Simulation summary

| Compound | Space group | System | Functional | Result | measured |
|---|---|---|---|---|---|
| NiCuTl2Cl6 | P4/mmm, tetragonal | - | DFT (r2SCAN) | atomic volume 22.4 A^3/atom | - |
| BaAlBO4 | P31c | - | DFT (r2SCAN) | high-frequency dielectric constant ε_∞ (r2SCAN) 3.02 | - |
| Hf2Ti3Al | P-6m2 | - | DFT (r2SCAN) | total magnetic moment per atom 0.13 Bohr magnetons per atom | - |
| K2Mn2O3 | P42/nnm | - | DFT (PBE) | total magnetic moment per atom 0.00 Bohr magnetons per atom | - |
| Hf2Se (dihafnium selenide) | P6_3/mmc, hexagonal | - | DFT (r2SCAN) | theoretical VBM–CBM gap 0.00 eV | - |
| Sn2V6TaGe4 | P6/mmm, hexagonal | - | DFT (r2SCAN) | total magnetic moment per atom 0.00 Bohr magnetons per atom | - |
| SnFe3 | Pm-3m, cubic | - | DFT (r2SCAN) | calculated density 8.49 g/cm^3; cohesive energy 4.22 eV per atom; density of states at the Fermi level 0.392 per eV per atom | - |
| β-plumbous fluoride | - | - | r2SCAN+rVV10 | calculated density 7.94 g/cm^3; signed distance to the hull of all other phases (positive above) 13 meV/atom; cohesive energy 4.18 eV per atom | density = 7.77 g/cm³ (β, fluorite); PbF2 (PbCl2 type, Pnma): cohesive energy = 244.2 kcal/mol |
| ZrLiSe2Cl | P-3m1, trigonal | - | hybrid DFT (HSE06) | theoretical direct band gap 1.90 eV | - |
| AlGaCdS4 | I-4, tetragonal | - | HSEsol | theoretical VBM–CBM gap 3.55 eV | - |
| CrSiO3(OH) | Pm | - | DFT (r2SCAN) | atomic volume 7.8 A^3/atom | - |
| ZrCl4 | P2/c | - | r2SCAN+D4 | calculated density 2.74 g/cm^3; signed distance to the hull of all other phases (positive above) -448 meV/atom | density = 2.8 g/cm³ (298 K) |
| YH2Br | P2_1/m, monoclinic | - | r2SCAN+rVV10 | E_f -1.18 eV per atom | - |
| K2LaNpO6 | I4/m | - | hybrid DFT (HSE06) | E_f -2.63 eV per atom | - |
| NaLi2BeAlS4 | P21 | no spin | r2SCANh | atomic volume 19.3 A^3/atom | - |
| CuFeSe2 (copper iron diselenide) | P-42m, tetragonal | - | DFT (r2SCAN) | total magnetic moment per atom 0.00 Bohr magnetons per atom | - |